DFT results

Formula	Symmetry	System	Method	Remark	Substitution energy [eV]
monoclinic Hf2ZrTaS8 (hafnium zirconium tantalum sulfide)	#8	arsenic substituting for sulfur (AsS) (site 6 of 8), 1 out of 16	OFR2	doubtful: it includes the strain energy of another functional's geometry	1.8
stannite-type Cu2ZnGeS4	-	tin substituting for copper (SnCu), 1 out of 10	LDA	doubtful: it includes the strain energy of another functional's geometry	2.4
HfCuSn	P63mc	Ti substituting for Hf, 1 in 12	PBEsol	-	0.2
tetragonal Pd-Au-Sn compound Pd12AuSn3	#123	platinum substituting for palladium (PtPd) (site 2 of 5), 1 out of 24	SG4	doubtful: it includes the strain energy of another functional's geometry	0.1